Simulation summary

monoclinic B2FeO6Sn2 [C2/m, monoclinic]
functional: r²SCAN+U+rVV10
linear pressure coefficient of Eg: -191 meV/GPa
calculated derivative of the band gap with respect to ln V: 6.40 eV
calculated direct-gap volume deformation potential aV: 6.30 eV
relative change in magnetic moment per unit volumetric strain, (dM/M)/(dV/V): 0.01
bulk modulus under hydrostatic loading: 33.5 GPa

tetragonal Au2CuIn [I-4m2, tetragonal]
functional: DFT-r2SCAN
Bader volume averaged over Au sites: 19.8 Å^3
Bader volume averaged over Cu sites: 12.7 Å^3
Bader volume averaged over In sites: 15.4 Å^3

tetragonal Ba2CoO6Sb [I4/mmm, tetragonal]
functional: r²SCAN+U
Vzz(Ba): -2.09 ×10²¹ V/m²
(Vxx − Vyy)/Vzz at the Ba site: 0.00
magnitude of CQ(Ba): 11.9 MHz
maximum barium nuclear quadrupole resonance (NQR) frequency: 5.97 MHz
Vzz(Co): 9.06 ×10²¹ V/m²
(Vxx − Vyy)/Vzz at the Co site: 0.00

tetragonal Hf2PdRuSb2 [I-42d, tetragonal], 99Ru nuclear gamma resonance (NGR) spectrum
functional: DFT-r2SCAN
Ru Mössbauer shift δ (w.r.t. Ru metal): -0.32 mm/s
signed quadrupole coupling constant (QCC) of Ru: 0.03 mm/s
Vzz(Ru): 0.43 ×10²¹ V/m²
(Vxx − Vyy)/Vzz at the Ru site: 0.00

tetragonal IrTi2V [P42/mmc, tetragonal]
functional: DFT-r2SCAN
reflectivity at 450 nm: 55 %
reflectivity at 550 nm: 64 %
reflectivity at 633 nm: 65 %
reflectivity at 650 nm: 66 %

rhombohedral Ba3IrKO6 [R-3c, rhombohedral]
functional: DFT-r2SCAN
Ir–O nearest-neighbor distance: 2.01 Å
K–O nearest-neighbor distance: 2.61 Å
Ba–O nearest-neighbor distance: 2.72 Å

Rb2MnCl4F2 [I4/mmm]
functional: r²SCAN+U+rVV10
E(VB) − E(VB−1) in the spin channel of the valence-band maximum: 0.40 eV

orthorhombic Ra(OH)2·H2O [Pmc21, orthorhombic]
functional: DFT-HSE06
calculated direct band gap: 5.76 eV
calculated band gap including spin-orbit coupling: 5.33 eV
calculated minimum vertical band gap in the presence of SOC: 5.59 eV